{"formula": "interstitial H near the interface of SiO2 on GaN(1-100)", "case": "4.6 Å into the amorphous SiO2 from interface 1, bonded to 1 O at charge +1, bonded to 1 Si at charge -1", "xc": "HSE06 hybrid DFT", "remark": "one site in one model; this method missed its lab check", "isotropic H-1 hyperfine coupling constant of the atom with the largest spin density, charge state 0 [MHz]": 1457.0}
{"formula": "reaction Mo(CH2CHCH2)Cp(CO)2* → Mo(CH2CHCH2)(CO)2* + (Cp)* on Mo(110) precovered with 9.1 NH per nm²", "case": "1.75 nm² cell", "xc": "rev-vdW-DF2", "remark": "the layer has a lower arrangement that the search missed; the layer rearranges into a higher form than its reference, and a lower one may exist; a lower path may have been missed; DFT didn't follow the whole path", "Mo-C bond length in the transition state (breaking bond) [angstrom]": 3.36, "transition-state imaginary-mode wavenumber with immobile slab atoms, sign dropped [cm⁻¹]": 45, "q_Bader(ads) at the TS [e]": -3.03, "ZPE correction to the forward barrier [eV]": -0.16}
{"formula": "NH2 adsorbed on fluorinated wurtzite ZnO(0001), with 5.6 bridging F per nm²", "case": "coverage 0.92 per nm², intact", "xc": "r²SCAN+rVV10", "remark": "the gap nearly closes, so it's sensitive to the cell and method; the slab has an unscreened polarization field", "E_def,surf [eV]": 0.99, "deformation energy of the adsorbate [eV]": 0.01, "interaction energy (E_int) of the distorted fragments, adsorbate and surface [eV]": -2.12, "dispersion component of the adsorption energy from the nonlocal correlation functional [eV]": -0.14, "ΔE_ZPE on adsorption [eV]": 0.18, "highest harmonic wavenumber of the adsorbate [cm⁻¹]": 3499}
{"formula": "aqueous conversion of C4H5O5⁻ (singlet, protonated at alcohol O and carboxyl O) to C4H5O5⁻ (singlet, closed by a hydrogen bond from an acidic OH to another of its oxygens, protonated at alcohol O and carboxyl O)", "case": "ligand, in any protonation state: L-malate", "xc": "ωB97M-V/SMD//B3LYP-D4 with no outer waters", "remark": "not checked against measurements", "standard free energy change ΔG° at 25 °C [kJ/mol]": -13.6}
{"formula": "ZrSiO4", "sg": "I41/amd", "case": "N on O's site next to Y on Zr's site, in its lowest form at each charge", "xc": "r2SCAN meta-GGA", "remark": "the supercell may bias an open shell's anisotropy; not checked against measurements", "biaxial strain coefficient of the formation energy, (001) plane, tensile strain positive, charge state q = 0 [meV/%]": -193, "rate of change of the formation energy with uniaxial-stress tensile strain along [100], q = 0, lowest value over orientations [meV/%]": -121, "strain derivative of the defect formation energy for uniaxial stress along [100] (tensile strain positive), charge state 0, maximum over defect orientations [meV/%]": -63}
{"formula": "bare GaAs(110)", "case": "etch step *Ga + *AsH2 + HBr(g) → *Ga-Br + AsH3(g) (HBr turning AsH2 into AsH3; once the site has reacted with 2 HBr), 1.35 nm² cell", "xc": "r²SCAN+rVV10", "remark": "charges from the smooth valence density", "Bader charge on the reacting As in the TS [e]": 0.33, "Bader charge on the reacting Br in the TS [e]": -0.38, "Bader charge on the reacting H in the TS [e]": 0.20}
{"formula": "bare alpha-Al2O3 (0001)", "case": "surface Al atom (bonded to 3 O, and to Cl of the adsorbate; 0.5 Å above the adsorbate-free surface's top heavy atom) beside reacted WOCl4 (split into Cl2OW (on Al and O) and 2 × Cl (on Al)), coverage 0.73 per nm²", "xc": "HSE06 ΔSCF on r²SCAN+rVV10 geometries", "remark": "its lab check passed, but had no case like this; other products may be lower", "XPS chemical shift of Al 2p3/2 from the substrate component [eV]": -0.62}
{"formula": "protonolysis reaction Sn(CH3)4(g) + HI(g) → Sn(CH3)3I(g) + CH4(g)", "xc": "r²SCAN-D4//ωB97X-D3(BJ)", "heat of reaction ΔH at 298 K [kJ/mol]": -149.8}